{"compound": "GaLa₂N₃", "space_group": "C2/c, no. 15", "system": "Ga-on-La antisite defect, site 8f at 0.24 0.21 0.85", "method": "r²SCAN with HSE06 band edges", "ZPL (h⁺ capture at q = -1) [eV]": 2.03, "relaxation energy for hole capture in charge state -1 [eV]": 0.71, "average vibrational quantum for hole capture by a center of charge -1 [meV]": 43, "Huang–Rhys factor (lower bound) for hole capture in the -1 charge state": 16.6, "classical energy barrier for hole capture by multiphonon emission at charge -1 [eV]": 0.61, "peak photon energy emitted if hole capture by the -1 charge state is radiative [eV]": 1.32}